Task: estimate the r2SCAN meta-GGA result for P substituted at Sc sites of the Al$_3$Sc(111)/wurtzite AlN(000-1) coincidence interface, N-terminated on the AlN side (one solute atom per 1.16 nm², matched at 4:13 surface cells, rotated by 13.9°, AlN strained by 3.2% and 3.2%) (remark: this method missed its lab check; an idealized interface, with no sites tried inside the AlN; the conductor would break within itself first; the fracture surfaces are metastable).
Answer: Rice-Wang embrittlement energy per solute atom, signed negative for embrittlers and positive for cohesion enhancers, solute ending up on the Al$_3$Sc fracture surface -0.86 eV and shift in the work of separation per unit interface area due to segregation, for cleavage leaving the solute on Al$_3$Sc -0.12 J/m²

Q: What does HSE06 hybrid DFT give for the Be–O complex (BeGa–OAs) in ZB gallium arsenide (in its lowest form at each charge)?
A: The change in defect formation energy at -1.5% volumetric strain under hydrostatic deformation, charge state 0 is -178 meV, the change in defect formation energy at +1.5% volumetric strain under hydrostatic deformation, charge state 0 is 167 meV, the formation energy relative to the unstrained crystal at -2% biaxial strain in the (001) plane, most stable orientation, defect charge 0 is -295 meV, the formation energy relative to the unstrained crystal at +2% biaxial strain in the (001) plane, most stable orientation, defect charge 0 is 237 meV, the ΔE$_{form}$ (-1% strain, uniaxial stress ∥ [110], q = 0, most stable orientation) is -113 meV and the ΔE$_{form}$ (+1% strain, uniaxial stress ∥ [110], q = 0, most stable orientation) is 15 meV.

Task: estimate the B3LYP-D4/C-PCM with no outer waters result for [La(C$_2$O$_4$)(OH)(H$_2$O)$_5$](aq) (distorted dodecahedral, singlet, ligand bound by 2 carboxyl O; ligand, in any protonation state: oxalate).
Answer: highest normal-mode frequency (harmonic) 3844 cm-1

Task: estimate the HISS result for interstitial O near the Si$_2$N$_2$O/Si(001) interface (1.8 Å into the Si from interface 2, bonded to 2 Si at charge 0, bonded to 2 Si at charge -2) (remark: one site in one model; shallow levels aren't counted).
Answer: single stable charge state over the full range of E$_F$ in the Si gap 0.00 e

Q: What does TASK on r²SCAN geometries give for W-doped InGaZnO$_4$ (R3m, 4% of Zn sites, 4.9×10²⁰ cm⁻³) (crystal with Ga and Zn in separate layers, periodic array of neutral dopants, at the undoped r2SCAN lattice, site symmetry 3m, no spin-orbit coupling) (remark: not checked against measurements)?
A: The band velocity at E$_F$ normalised to the undoped value after correction for band folding by the dopant array is 1.02, the spectral weight retained by the unfolded band at E$_F$ is 96 %, the proportion of the band's wavefunction weight on W sites at E = E$_F$ is 0.3 % and the host band weight on the substitution site before doping (at the Fermi surface) is 0.3 %.

Q: What does r2SCAN meta-GGA give for Ni in an interstitial position (Ni$_{\mathrm{i}}$) in cubic ordered Ga$_{0.25}$Al$_{0.75}$P [P-43m, no. 215] (an ordered alloy)?
A: The d$_{min}$(Ni–P), q = +2 is 2.33 angstrom and the d$_{min}$(Ni–P), q = +1 is 2.34 angstrom.

Task: estimate the LAK on r²SCAN geometries result for an In atom (bonded to 5 O; 2.85 Å from the defect) at interstitial H (charge -1; as a hydroxyl; nearest metals In at 2.5 Å, Ga at 2.7 Å, In at 2.8 Å, In at 2.8 Å and In at 3.1 Å) in amorphous ternary oxide containing indium and gallium in a mole ratio of 3 to 1 (remark: such values missed their lab check, which had only other elements; a learned potential made the glass; metals trap two of the electrons, and in HSE06 such forms are almost never as stable as charge +1).
Answer: ¹¹⁵In C_Q -253 MHz

Q: What does r2SCAN meta-GGA give for the C–N complex (C$_{\mathrm{Si}}$–N$_{\mathrm{i}}$) in silicon-I (net spin 0 μB at charge +1 and 1 μB at charge 0) (remark: this method missed its lab check)?
A: The E(0/+) - E$_{VBM}$ is 0.16 eV and the E$_{CBM}$ - E(0/+) is 0.61 eV.